DFT results

DFT (PBEsol) run on Nb2BGe in P63/mmc finished: density of states within about 0.4 eV of the Fermi level = 0.442 states/eV per atom
optB88-vdW run on Ti₂AlN in #194 finished: density of states within about 0.4 eV of the Fermi level = 0.449 states/eV per atom
r²SCAN+rVV10 run on Ge₃Sb₂SeTe₅ in #8, Ge_Te⁰ defect (site 1 of 5), simulation box of 33 atoms finished: density of states within about 0.4 eV of the Fermi level = 0.325 states/eV per atom
DFT (PBEsol) run on Sr2Mg4SnGe3 in P-4m2, neutral Ge vacancy (5-fold site), 30-atom cell finished: density of states within about 0.4 eV of the Fermi level = 0.276 states/eV per atom
rev-vdW-DF2 run on ZnGa₂S₄ (zinc gallium sulfide) in #8 finished: density of states within about 0.4 eV of the Fermi level = 0.102 states/eV per atom
BLYP run on MgGa₂ in #227 finished: density of states within about 0.4 eV of the Fermi level = 0.447 states/eV per atom
hybrid DFT (HSE06) run on CaPtNiGe₂ in #22 finished: density of states within about 0.4 eV of the Fermi level = 0.446 states/eV per atom
DFT (r2SCAN) run on Ba3Sr2In4 in P-3m1 finished: density of states within about 0.4 eV of the Fermi level = 0.718 states/eV per atom
HSE12 run on TaCuZn2 in P4mm, In substituting for Zn (next to 4 Ta and 8 Zn), 1 in 16 finished: density of states within about 0.4 eV of the Fermi level = 0.278 states/eV per atom
HSE12s run on Sn₄BiTe₅ in #87, Se_Te defect (next to 1 Bi and 5 Sn), on 1 of 15 sublattice sites finished: density of states within about 0.4 eV of the Fermi level = 0.348 states/eV per atom
DFT (PBEsol) run on ScHfGa₆ in #123, Sc_Ga⁰ defect (next to 8 Ga and 4 Hf), simulation box of 32 atoms finished: density of states within about 0.4 eV of the Fermi level = 0.381 states/eV per atom
DFT (r2SCAN) run on Cr₇Ge in #166, closely spaced impurity pair (remark: doubtful: the run may have ended in a false, metastable or unconverged electronic or spin state) finished: density of states within about 0.4 eV of the Fermi level = 0.670 states/eV per atom, largest spin moment on one atom = 0.000 μB, interaction energy of the pair (negative for attraction) = 8.147 eV
DFT (PBEsol) run on NiAu₇ in #225 (remark: doubtful: the average over energy may be far from the value at the Fermi level itself, and can even change the other way) finished: density of states within about 0.4 eV of the Fermi level = 0.489 states/eV per atom
DFT (PBEsol) run on CaYAu₂Ga₄ in #38, Au_Ca⁰ defect, simulation box of 32 atoms finished: density of states within about 0.4 eV of the Fermi level = 0.317 states/eV per atom
hybrid DFT (HSE06) run on Y₂Cu₃Si in #25, Al_Si defect, on 1 of 4 sublattice sites finished: density of states within about 0.4 eV of the Fermi level = 0.439 states/eV per atom
hybrid DFT (HSE06) run on Ti₃SiCN in #164, Va_C⁰ defect, simulation box of 48 atoms finished: density of states within about 0.4 eV of the Fermi level = 0.295 states/eV per atom
GAM run on CaPtSn in P31m, neutral Pt vacancy (next to 6 Ca and 3 Sn), 27-atom cell finished: density of states within about 0.4 eV of the Fermi level = 0.495 states/eV per atom
mBEEF run on SrPt2As2 in P21/c, (010) surface, 4.5 Å film finished: density of states within about 0.4 eV of the Fermi level = 0.418 states/eV per atom
DFT (PBEsol) run on LaYInGa in #99 finished: density of states within about 0.4 eV of the Fermi level = 0.621 states/eV per atom
rev-vdW-DF2 run on PdBiTe in P213 finished: density of states within about 0.4 eV of the Fermi level = 0.459 states/eV per atom
HSE03 run on ordered Zr₁.₅Ti₀.₅MoN₃ in #12 finished: density of states within about 0.4 eV of the Fermi level = 0.313 states/eV per atom
DFT (PBEsol) run on Sr4Pt3P in Pmm2, La substituting for Sr (next to 4 P and 3 Pt), 1 in 16 finished: density of states within about 0.4 eV of the Fermi level = 0.380 states/eV per atom
DFT (r2SCAN) run on Cu3Au-type NbIr₃, Mg_Ir defect, 4.17% Mg doping finished: density of states within about 0.4 eV of the Fermi level = 0.404 states/eV per atom
MS-B86bl run on LaCo₂BP in #107 finished: density of states within about 0.4 eV of the Fermi level = 0.547 states/eV per atom
HISS run on Ti6C5F in C2/m, neutral C vacancy (site 3 of 3), 36-atom cell finished: density of states within about 0.4 eV of the Fermi level = 0.238 states/eV per atom
hybrid DFT (HSE06) run on Ti₃AgAl₄ in #10, W_Ti defect (next to 8 Al and 4 Ti), 8.33% W doping finished: density of states within about 0.4 eV of the Fermi level = 0.456 states/eV per atom
HSE03 run on Zr₃Ge₂ in #127, Hf_Zr defect (4-fold site), on 1 of 18 sublattice sites finished: density of states within about 0.4 eV of the Fermi level = 0.622 states/eV per atom
MS-B86bl run on Cd₄FeOSe₄ in #82, Hᵢ⁰ defect, simulation box of 30 atoms finished: density of states within about 0.4 eV of the Fermi level = 0.183 states/eV per atom, spin polarisation near the Fermi level = -90.61 %, net spin moment of the cell = 11.08 μB, largest spin moment on one atom = 3.271 μB
r²SCAN+SOC run on Nb5Ga4 in P63/mcm, Li substituting for Ga (9-fold site), 1 in 16 finished: density of states within about 0.4 eV of the Fermi level = 0.490 states/eV per atom
MS0 run on PuWC₂ in #62, Va_Pu⁰ defect, simulation box of 32 atoms finished: density of states within about 0.4 eV of the Fermi level = 1.194 states/eV per atom, spin polarisation near the Fermi level = 11.18 %, net spin moment of the cell = 4.662 μB, largest spin moment on one atom = 4.253 μB
hybrid DFT (HSE06) run on PtPd₆Cu in #123, Va_Cu⁰ defect, simulation box of 32 atoms finished: density of states within about 0.4 eV of the Fermi level = 1.064 states/eV per atom
hybrid DFT (HSE06) run on W₂As₃ in #12, Ni_W defect (6-fold site), on 1 of 12 sublattice sites finished: density of states within about 0.4 eV of the Fermi level = 0.278 states/eV per atom